cubic Laves phase LaAl2 (Fd-3m) was studied in r²SCAN, where its bulk modulus B equals 70 GPa. When LaAl2 (Fd-3m) is measured, the bulk modulus is 69 GPa.
Within r²SCAN, Hf$_3$NbZn$_8$ (R3m, no. 160) is found to have a bulk modulus B of 129 GPa.
Within r²SCAN, La2RuB10 (Pbam) is found to have a bulk modulus B of 186 GPa.
Within r²SCAN, TiIrO$_4$ (Pc, no. 7) is found to have a bulk modulus B of 257 GPa.